DFT results

formula  symmetry  system  functional  remark  result
free pair of neutral nitrogen and sulfur atoms  -  lowest electronic state found, classical scattering by the repulsive part of the potential, N striking S at rest, by laboratory energy  scalar-relativistic r2SCAN  not checked against measurements  nuclear stopping cross-section S_n(E) at E = 144 eV 122 eV Å²; nuclear stopping cross-section S_n(E) at E = 431 eV 200 eV Å²; nuclear stopping cross-section S_n(E) at E = 1437 eV 271 eV Å²; nuclear stopping cross-section S_n(E) at E = 4311 eV 317 eV Å²
free pair of neutral chromium and copper atoms  -  lowest electronic state found, head-on collision, by centre-of-mass energy  scalar-relativistic LDA  not checked against measurements  distance of closest approach at 1 eV 1.670 Å; distance of closest approach at 3 eV 1.571 Å; distance of closest approach at 10 eV 1.388 Å; distance of closest approach at 30 eV 1.179 Å; distance of closest approach at 100 eV 0.935 Å; distance of closest approach at 300 eV 0.718 Å
bare Si(100), with buckled dimers (p(2×2))  -  one impact of a neutral 25 eV Ar atom, incident along the normal, on a line that passes 1.79 Å from Si at the top and 0.84 Å from Si 1.4 Å below the top, slab at 0 K  r2SCAN molecular dynamics  not checked against measurements; one trajectory, not a mean  number of broken bonds remaining in the slab 0.00
HfSiO4 (hafnium orthosilicate)  I41/amd  N at the O position (N_{O}), charge +2, spin 1/2, about C1 symmetry, nucleus: Si with 3 O at 1.59 to 1.60 Å and 1 N at 1.84 Å, 1.84 Å from the atom with the most spin  PBEsol on HSE06 geometries  a lower, rearranged state exists  ∫(ρ↑ − ρ↓) dV over the atom's Voronoi cell 0.001 electrons
bare α-Al2O3(0001) slab  -  ordered monolayer of the alcohol C8H18O (R-OH → RO* + H*, R = octyl, H* on a surface anion)  BEEF-vdW on rev-vdW-DF2 geometries  this kind of calculation missed its lab check; at one density or more, protons moved, so the layer isn't quite the equation's product; at one density or more, a surface atom has sunk, which raises the work function, and another form may be as low  packing density with the lowest energy per molecule among 2.56, 3.41 and 5.11 5.11 molecules/nm²
one Rh atom on a free-standing pristine ZrS2 monolayer with the octahedral 1T structure  -  where it lands, in a periodic sheet of 48 atoms  r2SCAN+rVV10  -  E_HOMO − E_vac (atom side) -5.87 eV; lowest unoccupied molecular orbital (LUMO) energy with respect to the vacuum on the atom's side of the sheet -5.53 eV
gas-phase dissociative electron attachment e⁻ + AlCl2(OPh) → AlCl(OPh) + Cl⁻  -  -  ωB97M-V//ωB97X-D3(BJ)  not checked against measurements  thermochemical onset at 0 K 1.51 eV
4H-silicon carbide  -  B at an interstitial site (B_{i}), net spin 0 μB at charge +3 and 1 μB at charge +2, in a metastable form at charge +2  r2SCAN  such values missed their lab check  Franck–Condon relaxation energy in charge state +3 after a vertical transition from charge state +2 0.89 eV
pristine Pt(111) compared to a-HfO2 with a surface OH density of 6.7 per nm²  -  initial uptake of tetrakis(dimethylamido)hafnium after the inhibitor 3-hexyne (100 Pa; a layer with a one-molecule gap in each cell wherever it stays), precursor at 10 Pa  transition-state theory on r2SCAN+rVV10 (no better than guessing on published processes)  this method missed its lab check on sticking probabilities; first steps on ideal surfaces, not a film's selectivity; one patch of a glass that a learned potential made; this approach missed its lab check on selectivity; uptake on Pt(111) is rough  decadic logarithm of the uptake rate ratio r(Pt(111))/r(HfO2) at 150 °C -2.0; decadic logarithm of the uptake rate ratio r(Pt(111))/r(HfO2) at 250 °C -3.6; decadic logarithm of the uptake rate ratio r(Pt(111))/r(HfO2) at 350 °C -4.6
P substituting for Ru at the coincidence interface of RuAl(110) with Ti-terminated TiN(111)  -  most stable site, one solute atom per 1.64 nm², matched at 13:21 surface cells, rotated by 11.3°, TiN strained by 1.7% and -1.2%  r2SCAN  an idealized interface, with no sites tried inside the TiN; a lower, rearranged form isn't counted  nearest Ru neighbour distance from the P solute 2.56 Å; nearest Al neighbour distance from the P solute 2.57 Å; nearest Ti neighbour distance from the P solute 2.61 Å; Bader charge of the phosphorus solute -1.46 e; P solute Voronoi volume 14.9 Å3
amorphous InGaZnO4 quenched at 3 K/ps  -  O atom (bonded to 1 In, 1 Ga and 1 Zn; 2.84 Å from the defect) at interstitial H (charge -1; as H on metal; nearest metals Zn at 1.7 Å, Zn at 1.9 Å, In at 2.2 Å, Ga at 2.7 Å and Ga at 3.1 Å)  r2SCAN  such values missed their lab check; a learned potential made the glass; usually not the lowest form at this charge; includes a lasting rearrangement of the glass  ¹⁷O QCC (C_Q) 4.70 MHz; electric field gradient asymmetry parameter 0.23
gaseous SiH3(iPr)  -  name: isopropylsilane  B2GP-PLYP-D3(BJ)//ωB97X-D3(BJ)  not checked against measurements  first vertical ionization energy 10.31 eV; adiabatic ionization energy 9.25 eV
a-In–Ga–Zn–O with cation ratio In:Ga:Zn = 1:2:1  -  O atom (neighbours Ga at 1.85 Å (which has 4 O), Ga at 1.99 Å (5 O), In at 2.24 Å (6 O), In at 2.47 Å (6 O); 2.54 Å from the defect) at an O vacancy (charge +2; the missing O was bonded to 1 In and 2 Ga; nearest metals Ga at 2.1 Å, In at 2.4 Å, Ga at 2.5 Å, Ga at 3.2 Å and Ga at 3.4 Å)  r2SCAN ΔSCF  not checked against measurements; a learned potential made the glass; without the cell's charged background, about 0.2 eV higher per unit of positive charge  O 1s XPS binding energy shift vs. the mean over O atoms in the defect-free film 0.60 eV
HI-adsorbed hydroxylated m-HfO2 (-111) surface, 2.3 bridging and 2.3 terminal OH groups/nm²  -  coverage 0.76 per nm², reacted: split into I (on Hf) and H (on O), 1 I-H bond opened  ωB97M-V//r2SCAN+rVV10  not checked against measurements; other products may be lower  E_ads for reactive adsorption from the gas phase (negative if exothermic) -1.68 eV
AlH(CH3)2Cl* → AlH(CH3)2* + Cl* on the Al-terminated RuAl(100) surface  -  -  r2SCAN+rVV10//rev-vdW-DF2  the same calculation in rev-vdW-DF2 missed its lab check  E_a from the adsorbed reactant 0.16 eV
reaction dmap* + NH3* → Hdmap* + NH2* on Cu(111)  -  Hdmap: 1-dimethylamino-2-propanol, dmap: 1-dimethylamino-2-propoxide  r2SCAN+rVV10//rev-vdW-DF2  not checked against measurements  ΔE_rxn (species adsorbed separately) 1.00 eV
interstitial O in amorphous In-Ga-Zn oxide (In:Ga:Zn = 1:1:4)  -  mean over sites  HISS  a learned potential made the glass; not checked against measurements, and a related check on crystals missed  E_c − ε(-2/0) 1.44 eV; ε(-2/0) − E_v 1.83 eV
gaseous InH2I  -  name: dihydridoiodoindium  PBE0-D3(BJ)//ωB97X-D3(BJ)  not checked against measurements  first vertical ionization energy 9.29 eV; adiabatic ionization energy 8.94 eV; adiabatic electron affinity (EA_a) 1.22 eV
pristine Ru(0001) compared to a-Al2O3 with a surface OH density of 7.2 per nm²  -  initial uptake of tricarbonyl(trimethylenemethane)ruthenium after the inhibitor acetic acid (100 Pa; a full layer wherever it stays), precursor at 10 Pa  transition-state theory on optB88-vdW//r2SCAN+rVV10 (no better than guessing on published processes)  r2SCAN+rVV10 missed its lab check on sticking probabilities; first steps on ideal surfaces, not a film's selectivity; one patch of a glass that a learned potential made; the slab has a lower form; this approach missed its lab check on selectivity; uptake on Al2O3 is rough; uptake on Ru(0001) is rough  decadic logarithm of the uptake rate ratio r(Ru(0001))/r(Al2O3) at 150 °C -8.6; decadic logarithm of the uptake rate ratio r(Ru(0001))/r(Al2O3) at 250 °C -6.8; decadic logarithm of the uptake rate ratio r(Ru(0001))/r(Al2O3) at 350 °C -5.7
dissociation of adsorbed CHNH into adsorbed CNH and H on Co(0001)  -  -  r2SCAN+rVV10//rev-vdW-DF2  the same calculation in rev-vdW-DF2 missed its lab check  E_a from the adsorbed reactant 1.09 eV
the gas-phase silylation Si(CH3)4 + Si2H6 → CH3Si(CH3)2SiH3 + SiH3CH3  -  -  transition-state theory with Eckart tunneling on PW6B95-D3(BJ)//ωB97X-D3(BJ)  not checked against measurements  log10 k_HPL at 100 °C (k in cm³/molecule/s) -61.5; log10 k_HPL at 200 °C (k in cm³/molecule/s) -51.6; log10 k_HPL at 300 °C (k in cm³/molecule/s) -45.1; log10 k_HPL at 400 °C (k in cm³/molecule/s) -40.5
dissociation of adsorbed CF2O into adsorbed CFO and F on Ir(211)  -  -  harmonic transition-state theory on optB88-vdW//rev-vdW-DF2  the same calculation in rev-vdW-DF2 missed its lab check on barriers  decadic logarithm of the forward rate coefficient in s⁻¹ at 200 °C 9.6; decadic logarithm of the forward rate coefficient in s⁻¹ at 300 °C 10.2; decadic logarithm of the forward rate coefficient in s⁻¹ at 400 °C 10.6; log10(k_rev/s⁻¹) at 300 °C, per site at unit coverages -0.1; log₁₀ of the surface reaction probability per collision from the gas phase at 300 °C 0.0
gas-phase dissociative ionization e⁻ + BiMe3 → BiMe2 + CH3⁺ + 2 e⁻  -  -  B2GP-PLYP-D3(BJ)//ωB97X-D3(BJ)  not checked against measurements  thermochemical onset at 0 K 11.89 eV
dissociative ionization of gaseous NHF into NF + H⁺ + 2 e⁻ by electron impact  -  -  PBE0-D3(BJ)//ωB97X-D3(BJ)  not checked against measurements  thermochemical onset at 0 K 16.72 eV